According to HSE06+D3(BJ), Te<sub>2</sub>SbAsI<sub>2</sub> [Pm] has a calculated band gap of 1.1 eV.
At the PET-OMat-S (machine-learned potential) level, XA-type Fe<sub>2</sub>CoSi ((001)-plane biaxial strain: +1.5%) shows a volume of 11 Å³ per atom.
At the HSE level, CsRb<sub>5</sub>C<sub>2</sub>O<sub>6</sub>F<sub>2</sub> [Pm] shows an electron effective mass of 0.56 electron masses.
According to SCAN0, ordered Hf<sub>0.5</sub>Zr<sub>0.5</sub>O<sub>2</sub> [P-4m2] has a calculated smallest direct gap of 7.175 eV.
At the GGA-PBEsol level, ZnAg<sub>2</sub>SiTe<sub>4</sub> [I-42m] shows a formation energy of -0.1 eV per atom.
At the r²SCAN level, InCl [Cmcm] (+0.75% biaxial strain in the (001) plane) shows a lowest optical phonon at the zone centre (negative if imaginary) of 21.20 cm⁻¹, a mean electronic relative permittivity of 5.795 and a long-wavelength refractive index (mean over directions) of 2.407.
At the r²SCAN level, tetragonal GaAsS₄ [I4̄, no. 82] (remark: doubtful) shows a hole mass (harmonic mean over directions) of 0.996 m_e.
At the GGA-PBEsol level, Ga<sub>2</sub>BNSb<sub>2</sub> [Imm2] shows a volume of 18 Å³ per atom.
According to optPBE-vdW, TaNb<sub>3</sub>AsBi<sub>3</sub> [Pmm2] (+2.4% axial strain along [010] at fixed cross-section) has a density of states within about 0.2 eV of the Fermi level of 0.331 states/eV per atom, an energy relative to the unstrained cell of 6.333 meV/atom and a uniaxial stress, positive in tension of 3.837 GPa.
At the r²SCAN level, V<sub>6</sub>Mn<sub>4</sub>CoPd [I4/mmm] (remark: doubtful) shows a formation energy of -0.1 eV per atom.
At the r²SCAN level, hexagonal digallium trisulfide [P6<sub>1</sub>] ((11-20)-plane biaxial strain: -1%) shows an energy relative to the unstrained cell of 1.344 meV/atom and a mean in-plane stress, positive in tension of -0.989 GPa.
At the MACE-MPA-0 (machine-learned potential) level, Zr<sub>3</sub>SiSe [Cmcm] ((001)-plane biaxial strain: +0.8%) shows an energy relative to the unstrained cell of 1.122 meV/atom and a mean in-plane stress, positive in tension of 1.076 GPa.